First-principles data

r2SCAN ΔSCF on r2SCAN+rVV10 geometries gives a C atom (in C6H18ClInSbSi2; bonded to 3 H and Si; one of 6 alike) of the adsorbed product of the step O-InCl2* + Sb(SiMe3)3 → O-InCl(Sb(SiMe3)2)* + SiMe3Cl (earlier: InCl3 monomer binds at O-H and loses Cl as HCl) on α-cristobalite SiO2(101) with 4.9 single silanols per nm² (coverage 0.61 per nm²) (remark: not checked against measurements; the product may have lower forms; less sure, as electrons probably drifted into a level that the hole pulls down) a core-level C 1s binding-energy shift (relative to C bonded to 3 H and Si in gaseous Sb(SiMe3)3) of 0.22 eV and a final-state (screening) part of the C 1s shift (relative to C bonded to 3 H and Si in gaseous Sb(SiMe3)3) of -0.49 eV.

r2SCAN+rVV10 predicts that a top Sr atom (originally bonded to 7 F) carrying 1 CO on SrF$_{2}$(111) surface (1.29 nm² cell) has a Bader charge of the Sr atom of 1.72 e, a total Bader charge of the ligands of 0.01 e, an outward displacement of the Sr atom of 0.02 Å, a length of the Sr atom's shortest bond to the surface of 2.50 Å and a number of the Sr atom's remaining bonds to the surface of 7.

harmonic transition-state theory on r2SCAN+rVV10//rev-vdW-DF2 predicts that the reaction MoF5* + Al* → MoF4* + AlF* on Mo(110) precovered with 14.3 Al per nm² (1.12 nm² cell) (remark: the same calculation in rev-vdW-DF2 missed its lab check on clean surfaces' barriers; an adsorbed state may be short-lived; it may split as it lands; may be too fast, as any rise to the separated fragments isn't counted) has a log10 of the forward rate constant in s⁻¹ (200 °C, per site at unit coverages) of 5.4, a log10 of the forward rate constant in s⁻¹ (300 °C, per site at unit coverages) of 6.8 and a log10 of the forward rate constant in s⁻¹ (400 °C, per site at unit coverages) of 7.7.

PBEsol on r2SCAN geometries predicts that an Ge atom dissolved interstitially in amorphous W$_{64}$B$_{20}$N$_{16}$ (relaxed from the largest voids, mean over sites) (remark: not checked against measurements; a learned potential made the glass; the glass settled further at some sites) has a solution energy (against bulk Ge) of 0.61 eV.

r2SCAN+rVV10 predicts that the initially bare rutile GeO$_{2}$(110) surface at HBr coverage of 2.8 nm⁻² (1.07 nm² cell) (remark: from a provisional projection; sensitive to the slab's thickness) has a mean H-O ICOHP (added H bonded to 1 O) of -8.71 eV and a mean H-O bond order ICOBI (added H bonded to 1 O) of 0.71.

rev-vdW-DF2 predicts that *CHOH → *HCO + *H over Ir(100) (remark: this method missed its lab check) has an activation barrier from the adsorbed reactant of 0.48 eV.

LAK with a full core hole on r2SCAN geometries predicts that an O atom (of a hydroxyl; neighbours Ga at 2.19 Å (which has 6 O), In at 2.25 Å (5 O), In at 2.31 Å (6 O); H at 0.971 Å; 0.97 Å from the defect) at interstitial H (charge +1; as a hydroxyl; nearest metals Ga at 2.5 Å, In at 2.6 Å, Ga at 2.6 Å, In at 2.6 Å and Ga at 2.7 Å) in amorphous indium gallium oxide with an atomic In:Ga ratio of 1:5 (1 eV broadening, energy scale calibrated to ZnO's measured peak) (remark: not checked against measurements; a learned potential made the glass) has a peak cross-section of the O K-edge absorption (1st of 3 peaks) of 1.47 Mb, a peak cross-section of the O K-edge absorption (2nd of 3 peaks) of 0.85 Mb and a peak cross-section of the O K-edge absorption (3rd of 3 peaks) of 0.61 Mb.

DD-PBE0 on HSE06 geometries predicts that an Al–B defect pair (Al$_{Si}$–B$_{Si}$) in 4H-carborundum (space group P6$_{3}$mc) (4H polytype, charge -1, spin 1/2, on the hexagonal site of Si and the quasi-cubic site of Si, about Cs symmetry, nucleus: C with 4 Si at 1.88 to 1.90 Å, 2.94 Å from the atom with the most spin, mean of 2 alike) has an isotropic ¹³C hyperfine coupling a of 13.9 MHz, an axial ¹³C hyperfine coupling b (A∥ = a + 2b) of 5.29 MHz and a net spin on the atom (in its Voronoi cell) of 0.047 electrons.

GGA-PBEsol gives elemental iron (space group Im-3m) (in shear on (123) along [-1-11], other stresses relaxed) a stiffness of the softest long-wavelength acoustic wave (at 17.5% shear strain) of 7.4 GPa.

HSE06 ΔSCF on r2SCAN+rVV10 geometries gives an F atom (bonded to C; one of 3 alike) of intact adsorbed CF4 on clean β-Si$_{3}$N$_{4}$(0001) surface (coverage 0.67 per nm²) (remark: its lab check passed, but had no case like this; the surface is metastable, as it has a lower form; at best metastable, as a reacted form is lower; less sure, as electrons probably drifted into a level that the hole pulls down) a core-level F 1s binding energy (from the vacuum level of the adsorbate-free surface, calibrated to one measured line) of 695.82 eV.

HISS gives oxygen-vacancy–fluorine complex near the interface of an amorphous Al$_{2}$O$_{3}$ film on amorphous SiO$_{2}$ (1.2 Å into the amorphous Al2O3 from interface 2) (remark: one site in one model; shallow levels aren't counted) a stable charge across the gap of amorphous Al2O3 of 1 e.

r2SCAN on HSE06 geometries gives a Ca–F defect pair (Ca$_{Al}$–F$_{O}$) in sapphire (aluminium oxide) (charge +2, spin 1, about C1 symmetry) a net spin on all the Al atoms of -0.03 electrons, a net spin on all the Ca atoms of 0.03 electrons, a net spin on all the F atoms of 0.00 electrons and a net spin on all the O atoms of 2.00 electrons.

r²SCAN predicts that a Ga atom (bonded to 5 O; 3.48 Å from the defect) at interstitial H (charge -1; as H on metal; nearest metals Zn at 1.6 Å, Zn at 1.7 Å, Zn at 2.8 Å, Ga at 3.0 Å and Zn at 3.1 Å) in amorphous gallium zinc oxide with an atomic Ga:Zn ratio of 2:1 (remark: such values missed their lab check; a learned potential made the glass; usually not the lowest form at this charge) has a quadrupole coupling C_Q of ⁷¹Ga of -26.0 MHz and a field-gradient asymmetry η of 0.38.

RPBE predicts that a Ga monomer on Co(0001) has a distance to the nearest Co atom (at the easiest hop's saddle) of 2.43 Å, a height above the clean surface's outermost atom (at the easiest hop's saddle) of 2.04 Å, a Bader charge (at the easiest hop's saddle) of 0.25 e and a magnitude of its Hirshfeld spin moment (at the easiest hop's saddle) of 0.10 μB.

r2SCAN ΔSCF on r2SCAN+rVV10 geometries predicts that a C atom (in C11H24HfN3; bonded to H, 2 C and Hf; one of 5 alike) of reacted HfCp(NMe2)3 (turned into C11H24HfN3 (with H from the slab, on O)) on hydroxylated m-ZrO$_{2}$(-111) slab with 4.5 bridge-bonded OH per nm² of surface (coverage 0.75 per nm²) (remark: not checked against measurements; other products may be lower) has a core-level C 1s binding-energy shift (relative to C bonded to H, 2 C and Hf in gaseous HfCp(NMe2)3) of -0.17 eV.

r²SCAN predicts that GaSb (space group F-43m) (in tension along [221], other stresses relaxed) has a lowest phonon frequency (over a small supercell's wavevectors without the translations, negative if imaginary, at 17.5% tensile strain) of 1.53 THz.

r2SCAN+rVV10//rev-vdW-DF2 gives OH adsorbed on Rh(211) precovered with 1.7 (EtCp) per nm² (1.78 nm² cell) (remark: the same calculation in rev-vdW-DF2 missed its lab check on clean surfaces; the slab's lower magnetic state isn't used) a formation energy (against H2O(g) and H2(g)) of -0.69 eV.

r²SCAN gives an In atom (neighbours O at 2.03, 2.13, 2.19 and 2.22 Å; H at 1.84 Å; nearest metal Zn at 3.12 Å; 1.84 Å from the defect) at an O vacancy holding one H (charge 0; as H on metal; the missing O was bonded to 2 In and 1 Zn; nearest metals Zn at 1.8 Å, In at 2.2 Å, In at 2.3 Å, Zn at 2.9 Å and Ga at 3.5 Å) in amorphous 2:1:2 indium-gallium-zinc oxide (remark: a learned potential made the glass; it may ionize in a larger cell; this form is never the stable one in HSE06) a net s spin on the atom (in its PAW sphere) of 0.025 electrons, a net p spin on the atom (in its PAW sphere) of 0.022 electrons and a net d spin on the atom (in its PAW sphere) of 0.004 electrons.

r2SCAN+rVV10 predicts that the reaction Et* → CH2=CH2* + H* (ligand's decomposition on a metal; following C2H6 → Et* + H) on clean Ta(110) (1.23 nm² cell) (remark: not checked against measurements) has a reaction energy of -0.57 eV and a reaction energy (to the product, at the best site found) of -1.20 eV.

HISS gives a Si dangling bond (backed by two O and one Si) with added Br near the interface of SiO2 on Si(001) (model 2) (0.9 Å into the amorphous SiO2 from interface 1) (remark: one site in one model; a nearby site is lower; a lower state of another sort isn't counted; the site was built around H, so may be tight; a lower structure may be missing; its depth differs with its charge; not checked against measurements) a binding energy (positive if bound) relative to a free Br atom (charge 0 before and after) of 3.61 eV.

HSE06 on r2SCAN geometries predicts that an In atom (neighbours O at 2.09, 2.19, 2.21, 2.32, 2.34 and 2.37 Å; nearest metal Ga at 3.02 Å; 4.75 Å from the defect) at an O vacancy holding one H (charge 0; as H on metal; the missing O was bonded to 2 In, 1 Ga and 1 Zn; nearest metals In at 1.9 Å, In at 2.5 Å, Zn at 2.6 Å, Ga at 2.9 Å and Zn at 3.4 Å) in low-density a-InGaZnO$_{4}$ (ρ = 4.75 g/cm³) (remark: not checked against measurements; a learned potential made the glass; it may ionize in a larger cell; this method's Ga and In couplings were 30 to 70% too small in two measured radicals; the isotropic part lacks core polarization; this form is never the stable one in HSE06) has an isotropic ¹¹⁵In hyperfine coupling of 217 MHz, a principal ¹¹⁵In hyperfine value (smallest in size) of 215 MHz, a principal ¹¹⁵In hyperfine value (middle in size) of 215 MHz and a principal ¹¹⁵In hyperfine value (largest in size) of 220 MHz.

r2SCAN+rVV10 predicts that an isolated slab with 8 metal-atom layers built from bulk P21/c Hf$_{0.5}$Zr$_{0.5}$O$_{2}$ in the (011) orientation (Hf and Zr in alternate planes, with 3 × (O replaced by 2 F) on each face per 38 Å² cell) (remark: not checked against measurements) has a spacing between cation layers 1 and 2 (counted from the surface, mean of both faces) of 1.606 Å, a spacing between cation layers 2 and 3 (counted from the surface, mean of both faces) of 2.083 Å, a spacing between cation layers 3 and 4 (counted from the surface, mean of both faces) of 1.625 Å and a spacing between cation layers 4 and 5 (counted from the surface, mean of both faces) of 2.075 Å.

r²SCAN gives C at the Σ3 (112)[1-10] twin (coherent, symmetric tilt) in bcc W (1.36 solute atoms per nm²) (remark: this method missed its lab check) a segregation energy from its most stable site in bulk W (negative if bound) (most stable site) of -1.70 eV.

binary-encounter-Bethe (BEB) theory on Hartree-Fock orbitals with an ωB97M-V threshold gives gaseous GaMe2Cl (name: chlorodimethylgallium) (remark: this method missed its lab check) a peak total electron-impact ionization cross section of 11.9 Å².

LAK on r2SCAN geometries gives an O atom (bonded to 2 In and 2 Zn at 1.99 to 2.14 Å) in amorphous 3:1:1 indium-gallium-zinc oxide (defect-free, quenched sample 7) (remark: such values missed their lab check; a learned potential made the glass; the sign means little, as η is near 1) a quadrupole coupling C_Q of ¹⁷O of 2.35 MHz.

r2SCAN on r2SCAN+rVV10 geometries predicts that the Si-for-Al and C-for-N co-substitution pair at the (11-20) 180° domain wall of wurtzite-structure AlN (the armchair inversion boundary, charge 0, defect at (0.333, 0.667, 0) and (0.333, 0.667, -0.5) of the non-polar parent's cell, one defect per 107 Å² of wall, wall moving held flat) (remark: not checked against measurements) has a barrier for the wall to step through the defect (easier direction) of 1.365 eV, a barrier for the wall to step through the defect (harder direction) of 2.093 eV, a highest overall climb for the wall to pass the defect (easier direction) of 2.089 eV, a highest overall climb for the wall to pass the defect (harder direction) of 2.846 eV and a barrier for the same area of wall without the defect of 2.048 eV.

transition-state theory with Eckart tunneling on r2SCAN-D4//ωB97X-D3(BJ) gives the gas-phase proton-transfer reaction Ti(OH)$_{2}$Cl$_{2}$ + H$_{2}$O → Ti(OH)$_{3}$Cl + HCl (remark: the same calculation in ωB97M-V missed its lab check on rates) a log10 of the rate constant in cm³ molecule⁻¹ s⁻¹ (100 °C, high-pressure limit) of -15.9, a log10 of the rate constant in cm³ molecule⁻¹ s⁻¹ (200 °C, high-pressure limit) of -15.4, a log10 of the rate constant in cm³ molecule⁻¹ s⁻¹ (300 °C, high-pressure limit) of -15.0 and a log10 of the rate constant in cm³ molecule⁻¹ s⁻¹ (400 °C, high-pressure limit) of -14.7.

LAK ΔSCF on r2SCAN geometries gives an O atom (of a hydroxyl; neighbours Ga at 1.95 Å (which has 5 O), Ga at 1.99 Å (5 O); H at 0.974 Å; 0.97 Å from the defect) at interstitial H (charge +1; as a hydroxyl; nearest metals Ga at 2.5 Å, Ga at 2.5 Å, Ga at 3.3 Å, Zn at 3.4 Å and Ga at 3.5 Å) in amorphous 1:3:2 indium-gallium-zinc oxide (remark: a learned potential made the glass; without the cell's charged background, about 0.2 eV higher per unit of positive charge) a core-level O 1s binding-energy shift (relative to its element's mean in the defect-free film) of 2.25 eV.

HISS predicts that interstitial O near the interface of amorphous HfO2 on monolayer WS2 (0.3 Å into the monolayer WS2 from interface 1, bonded to 3 Hf at charge +1, bonded to 3 Hf at charge -2) (remark: one site in one model; includes a wider rearrangement of the stack; the defect moves or rebonds away from this site; not converged with the cell's size; its depth differs with its charge; the same calculation in HSE06 missed its lab check) has an effective correlation energy U (charge 0) of 3.55 eV and an effective correlation energy U (charge -1) of -2.37 eV.

DD-RSH-CAM gives interstitial Ru in Dy2O3 (space group Ia-3) (remark: a lower state may be missing; this method missed its lab check on levels) a zero phonon line (electron capture at charge +3) of 4.41 eV, a relaxation energy (electron capture at charge +3) of 0.97 eV, a mean phonon energy (electron capture at charge +3) of 60 meV, a lower bound on the Huang Rhys factor (electron capture at charge +3) of 16.1, a classical barrier to nonradiative capture (electron capture at charge +3) of 3.03 eV and an emission peak if radiative (electron capture at charge +3) of 3.44 eV.

DD-r2SCAN gives a N antisite on the B site (N$_{B}$) in c-boron nitride (net spin 1 μB at charge +1 and 0 μB at charge 0) (remark: such barriers missed their lab check, and real ones can be far lower) a Marcus capture barrier (electron capture at charge +1) of 1.44 eV, a classical capture barrier from the configuration-coordinate curves (hole capture at charge 0) of 1.39 eV and a Marcus capture barrier (hole capture at charge 0) of 1.24 eV.

ωB97M-V/SMD//B3LYP-D4 predicts that the first transition state in the aqueous cleavage of the Si-Cl bond of Si(SiH3)3-Cl (a cluster model of silicon after a halogen's etch) by HF2⁻ (3 further explicit waters, etchant at 1 mol/L, associative path; at this point: Si-F forms) has a Si-Cl Wiberg bond order (bond to the leaving group) of 0.61, an intrinsic atomic orbital charge on the central Si of 0.29 e, an intrinsic atomic orbital charge on the leaving Cl of -0.51 e and a Si-F Wiberg bond order (forming bond) of 0.17.